[r²SCAN] Cr2AlB2 (Cmmm): elastic shear modulus = 183 GPa, E = 423 GPa
[r2SCAN+rVV10] As5B4Ga (I-4): elastic shear modulus = 108 GPa, E = 251 GPa
[r2SCAN+rVV10] hexagonal cesium cadmium chloride (P63/mmc): elastic shear modulus = 13 GPa, E = 34 GPa
[r²SCAN] K2Se4SiZn (I-42m): elastic shear modulus = 17 GPa, E = 41 GPa
[r²SCAN] LaCo5Si3 (Cmcm): elastic shear modulus = 64 GPa, E = 167 GPa
[r²SCAN] F5H6MgN3SrZn2 (P1): elastic shear modulus = 10 GPa, E = 26 GPa
[r2SCAN+U] dicalcium ferrite (Cmc21): elastic shear modulus = 62 GPa, E = 163 GPa
[r²SCAN] Fe4Sb5Te3 (P1): elastic shear modulus = 53 GPa, E = 122 GPa
[r²SCAN] Li2CdSiS4 (Pmn21): elastic shear modulus = 19 GPa, E = 50 GPa
[r²SCAN] titanium trialuminide (I4/mmm): elastic shear modulus = 97 GPa, E = 227 GPa [experiment: TiAl3 (D0_22, I4/mmm): Young's modulus 215.7 GPa; TiAl3 (tI8, I4/mmm): shear modulus 93 GPa (polycrystal, average of single-crystal constants)]
[r²SCAN] Co4SiSb2 (P63/mmc): elastic shear modulus = 70 GPa, E = 180 GPa
[r²SCAN] Ga5InPt3 (Imm2): elastic shear modulus = 25 GPa, E = 70 GPa
[r²SCAN] Ca2As2O5 (Pnma): elastic shear modulus = 35 GPa, E = 89 GPa
[r2SCAN+D4] S10Sc3Ta2 (C2/m): elastic shear modulus = 22 GPa, E = 56 GPa
[r²SCAN] barium metaniobate (C2/m): elastic shear modulus = 41 GPa, E = 107 GPa
[r2SCAN+rVV10] Ag2Cl2Pt4Sb6Sr7 (R-3m): elastic shear modulus = 26 GPa, E = 68 GPa
[r²SCAN] O13Ru4Tl4 (R-3m): elastic shear modulus = 82 GPa, E = 208 GPa
[r2SCAN+rVV10] BC2N (Cm): elastic shear modulus = 109 GPa, E = 265 GPa [experiment: BC2N (cubic (c-BC2N)): shear modulus 238 GPa (polycrystal, nanostructure, nanocrystalline, Brillouin scattering)]
[r²SCAN] Au2CoFe6 (Immm): elastic shear modulus = 59 GPa, E = 159 GPa
[r²SCAN] AlC12PSi10 (P3): elastic shear modulus = 196 GPa, E = 455 GPa
[r²SCAN] O7Sr3Zr2 (I4/mmm): elastic shear modulus = 80 GPa, E = 202 GPa
[r²SCAN] Rh5Al3 (Cmmm): elastic shear modulus = 94 GPa, E = 247 GPa
[r2SCAN+U] GeNi3O16V4 (C2/m): elastic shear modulus = 60 GPa, E = 150 GPa
[r²SCAN] Ba3Fe3N5 (P-1): elastic shear modulus = 34 GPa, E = 88 GPa
[r2SCAN+rVV10] BaN4Si2Sr (Cmc21): elastic shear modulus = 37 GPa, E = 99 GPa
[GGA-PBEsol] V14N15 (P-6m2): elastic shear modulus = 269 GPa, E = 645 GPa
[r²SCAN] Al2TeO6 (Pnma): elastic shear modulus = 87 GPa, E = 214 GPa
[r2SCAN+rVV10] half-Heusler FeSbV: elastic shear modulus = 52 GPa, E = 126 GPa
[GGA-PBEsol] NiOTh (Cmcm): elastic shear modulus = 39 GPa, E = 106 GPa
[r²SCAN] NdMg2SbO6 (R-3): elastic shear modulus = 77 GPa, E = 194 GPa
[r²SCAN] CoHf9Re4 (P63/mmc): elastic shear modulus = 74 GPa, E = 194 GPa
[r2SCAN+rVV10] RbSb2Te2ThY2 (R-3m): elastic shear modulus = 27 GPa, E = 67 GPa